Within HSE06 + SOC, electrons in the conduction band of monoclinic BiGa$_2$O$_2$(AsO$_4$) [No. 15] is found to have a Seebeck coefficient at 900 K and a carrier concentration of 1e+18 cm⁻³ of -576 μV K⁻¹, a Seebeck coefficient at 900 K and a carrier concentration of 1e+19 cm⁻³ of -378 μV K⁻¹, a Seebeck coefficient at 900 K and a carrier concentration of 1e+20 cm⁻³ of -191 μV K⁻¹ and a Seebeck coefficient at 900 K and a carrier concentration of 1e+21 cm⁻³ of -52 μV K⁻¹.

Within r²SCAN, Cu2Cr3TiS8 [R-3m] (at 300 K) (remark: metallic, and in good metals electrons carry most of the heat; the lattice part leaves out scattering by electrons, so may be too high) is found to have a single-grain lattice thermal conductivity κ$_l$ (a axis, 100 nm grain) of 4.2 W/(m K), a b-axis κ$_{ph}$ within one 100 nm crystallite of 4.2 W/(m K) and a single-grain lattice thermal conductivity κ$_l$ (c axis, 100 nm grain) of 3.8 W/(m K).

Within r²SCAN+U and HSE06, CaMg14CrO16 [Pmmm] is found to have an ε$_s$ of 11.3.

YbCuAl2 [R-3m] was studied in r²SCAN, where its dω/dP of the highest-frequency phonon equals 8.8 cm-1/GPa, its Gruneisen parameter of the highest phonon mode equals 1.75, its lowest mode gamma of vibrations at 50 cm-1 or higher equals 0.65 and its bulk modulus of elasticity equals 84 GPa.

Within r²SCAN, marcasite LiO2 [Pnnm] is found to have a centroid of the Li-projected phonon DOS of 355 cm⁻¹ and a centroid of the O-projected phonon DOS of 409 cm⁻¹.

Within HSE06 + SOC, electrons in the conduction band of tetragonal Sr$_3$CaSe$_4$ [No. 123] is found to have a peak thermoelectric power factor per relaxation time at 300 K of 10 ×10¹⁰ W/(m K² s), a peak thermoelectric power factor per relaxation time at 600 K of 28 ×10¹⁰ W/(m K² s) and a peak thermoelectric power factor per relaxation time at 900 K of 48 ×10¹⁰ W/(m K² s).

Within r²SCAN+U, Ca2CrTaO6 [C2/m] (remark: without LO-TO splitting) is found to have an ω$_{max}$(Γ) of 847 cm⁻¹.

tetragonal BaCu$_2$As$_2$ [No. 139] was studied in r²SCAN, where its a-axis resistivity at 300 K equals 41 uOhm cm and its ρ$_c$(300 K) equals 90 uOhm cm.

Within r²SCAN, Mg14CdZnO16 [Pmmm] (at 600 K) is found to have a lattice contribution to the thermal conductivity parallel to a of 8.4 W/(m K), a lattice contribution to the b-axis thermal conductivity of 8.2 W/(m K) and a c-axis phonon thermal conductivity k$_{ph}$ of 7.4 W/(m K).

Within r²SCAN+U, monoclinic ZnNiAlO$_4$ [No. 15] (300 K) is found to have a lattice thermal conductivity of 26 W/(m K), a k$_L$ (no isotope scattering) of 27 W/(m K), a lattice contribution to the thermal conductivity with 100 nm grains of 12 W/(m K), a thermal diffusivity α (lattice only) of 8.4 mm²/s, a heat capacity at constant volume (C$_v$) of 3.07 MJ/(m³ K) and an anharmonic phonon linewidth as a percentage of phonon frequency (weighted by heat capacity) of 0.88.

Li2CrVO4 [C2/m] (at 300 K) was studied in r²SCAN+U, where its percentage ratio of third-order to harmonic forces under classical thermal sampling equals 16, its four-phonon percentage of the total scattering rate of heat-carrying phonons equals 11 and its percentage of κ$_{lat}$ carried by phonon coherences equals 4.

PdAuF6 [P-1] was studied in r²SCAN+rVV10, where its magnetization M equals 0.00 μB/atom.

Within r²SCAN, monoclinic Rb$_2$KHoF$_6$ [No. 14] is found to have a per-axis rms displacement of Rb atoms from equilibrium at 0 K of 0.057 Å, a per-axis rms displacement of K atoms from equilibrium at 0 K of 0.058 Å, a per-axis rms displacement of Ho atoms from equilibrium at 0 K of 0.037 Å and a per-axis rms displacement of F atoms from equilibrium at 0 K of 0.080 Å.

Within r²SCAN, rhombohedral LiCa$_3$OsO$_6$ [No. 167] is found to have a per-axis rms displacement of Li atoms from equilibrium at 298 K of 0.146 Å, a per-axis rms displacement of Ca atoms from equilibrium at 298 K of 0.078 Å, a per-axis rms displacement of Os atoms from equilibrium at 298 K of 0.057 Å and a per-axis rms displacement of O atoms from equilibrium at 298 K of 0.092 Å.

Within r²SCAN, CaCuF4 [I4/mcm] is found to have a mean force-constant self-term for Ca of 142 N/m, a mean force-constant self-term for Cu of 261 N/m and a mean force-constant self-term for F of 114 N/m.

Sr4CaS5 [I4/mmm] (at 300 K) was studied in r²SCAN+rVV10, where its lattice thermal conductivity equals 8.9 W/(m K), its k$_L$ (no isotope scattering) equals 9.0 W/(m K), its lattice contribution to the thermal conductivity with 100 nm grains equals 5.0 W/(m K), its thermal diffusivity α (lattice only) equals 6.0 mm²/s, its heat capacity at constant volume (C$_v$) equals 1.48 MJ/(m³ K) and its anharmonic phonon linewidth as a percentage of phonon frequency (weighted by heat capacity) equals 1.2.